| Formula | Space group | Case | Theory | Result |
|---|---|---|---|---|
| FeGaSc4 | - | film, in (010) orientation,, about 12 Å thick (on the ordered crystal's own axes), with Hf for the outermost Sc | DFT (PBEsol) | computed band gap 0.0 eV |
| CCo2RuSc | P4/mmm | - | DFT (r2SCAN) | electronic density of states near the Fermi level (within about 0.4 eV) 0.411 states/eV per atom; spin polarization near E_F -15.64 %; shear modulus (VRH average) 104.1 GPa; Young's modulus (Voigt–Reuss–Hill average) 266.5 GPa; elastic constant C11 308.6 GPa; elastic constant C12 156.4 GPa |
| InOSc3 | R-3m | N_O defect, 1 in 7 | DFT (r2SCAN) | unit-cell parameter a 6.274 Å; lattice constant c 7.688 Å; ⟨d_NN⟩ (dopant site, 6-fold coordination) 2.198 Å; ΔV/V (per-atom volumes) 0.216 % |
| BaPt4In6 | I-42m | - | mBEEF | electronic density of states near the Fermi level (within about 0.4 eV) 0.338 states/eV per atom |